{"formula": "wurtzite zinc monoxide", "case": "sodium–vacancy complex (Na_Zn–Va_O), charge 0, spin 1/2, about Cs symmetry, nucleus: Zn with 3 O at 1.93 Å, 3.36 Å from the atom with the most spin", "xc": "DD-PBE0 on HSE06 geometries", "remark": "this charge is never the stable one; the isotropic part lacks core polarization", "isotropic ⁶⁷Zn hyperfine coupling a [MHz]": 65.5, "axial ⁶⁷Zn hyperfine coupling b (A∥ = a + 2b) [MHz]": 5.82}
{"formula": "alpha-aluminium oxide", "sg": "#167", "case": "zinc–vacancy complex (Zn_Al–Va_O), charge +2, spin 1/2, about C1 symmetry, nucleus: Zn with 5 O at 1.90 to 2.01 Å, part of the defect, 2.0 Å from the atom with the most spin", "xc": "r²SCAN on HSE06 geometries", "remark": "the isotropic part lacks core polarization", "isotropic ⁶⁷Zn hyperfine coupling a [MHz]": -77.7, "axial ⁶⁷Zn hyperfine coupling b (A∥ = a + 2b) [MHz]": -18.5}
{"formula": "elemental silicon-I", "case": "zinc–lithium complex (Zn_Si–Li_i), charge 0, spin 1/2, about C1 symmetry, nucleus: Zn with 4 Si at 2.31 to 2.50 Å and 1 Li at 2.38 Å, part of the defect, 2.5 Å from the atom with the most spin", "xc": "DD-PBE0 on HSE06 geometries", "remark": "probably depends on the cell's size; the isotropic part lacks core polarization", "isotropic ⁶⁷Zn hyperfine coupling a [MHz]": -7.10, "axial ⁶⁷Zn hyperfine coupling b (A∥ = a + 2b) [MHz]": 6.07}
{"formula": "indium gallium zinc oxide", "sg": "#10", "case": "iridium substitutional on gallium, Ga and Zn ordered in rows, charge 0, spin 1, about Cs symmetry, nucleus: Zn with 4 O at 1.96 to 2.00 Å, 3.44 Å from the atom with the most spin, mean of 2 alike", "xc": "r²SCAN on HSE06 geometries", "remark": "the isotropic part lacks core polarization", "isotropic ⁶⁷Zn hyperfine coupling a [MHz]": 4.74, "axial ⁶⁷Zn hyperfine coupling b (A∥ = a + 2b) [MHz]": 0.61}
{"formula": "rutile SnO2", "sg": "P42/mnm", "case": "Zn on Sn's site next to Zn on Sn's site, charge -3, spin 1/2, about Cs symmetry, nucleus: Zn with 6 O at 2.01 to 2.15 Å, part of the defect, 2.15 Å from the atom with the most spin", "xc": "r²SCAN on HSE06 geometries", "remark": "the isotropic part lacks core polarization", "isotropic ⁶⁷Zn hyperfine coupling a [MHz]": -9.31, "axial ⁶⁷Zn hyperfine coupling b (A∥ = a + 2b) [MHz]": -0.58}
{"formula": "beta-gallia", "sg": "#12", "case": "chlorine–zinc complex (Cl_O–Zn_Ga), charge +1, spin 1/2, on the Ga site with 4 O at a mean 1.84 Å and the O site with 3 Ga at a mean 1.91 Å, about C1 symmetry, nucleus: Zn with 3 O at 1.84 to 1.93 Å and 1 Cl at 2.31 Å, part of the defect, 1.93 Å from the atom with the most spin", "xc": "DD-PBE0 on HSE06 geometries", "remark": "the isotropic part lacks core polarization", "isotropic ⁶⁷Zn hyperfine coupling a [MHz]": -12.6, "axial ⁶⁷Zn hyperfine coupling b (A∥ = a + 2b) [MHz]": -0.76}
{"formula": "wurtzite aluminium nitride", "sg": "#186", "case": "magnesium–zinc complex (Mg_Al–Zn_Al), charge -1, spin 1/2, about Cs symmetry, nucleus: Zn with 4 N at 1.97 to 2.11 Å, part of the defect, 2.11 Å from the atom with the most spin", "xc": "hybrid DFT (HSE06)", "remark": "the isotropic part lacks core polarization", "isotropic ⁶⁷Zn hyperfine coupling a [MHz]": -46.6, "axial ⁶⁷Zn hyperfine coupling b (A∥ = a + 2b) [MHz]": 8.80}
{"formula": "zinc blende SiGe", "sg": "#216", "case": "zinc interstitial defect, an ordered alloy, charge +1, spin 1/2, about Td symmetry, nucleus: Zn with 4 Si at 2.50 Å and 6 Ge at 2.83 Å, part of the defect and with the most spin", "xc": "PBEsol on HSE06 geometries", "remark": "another electronic state than HSE06's; not a gapped ground state in this method; the isotropic part lacks core polarization", "isotropic ⁶⁷Zn hyperfine coupling a [MHz]": 1.06, "axial ⁶⁷Zn hyperfine coupling b (A∥ = a + 2b) [MHz]": 0.00}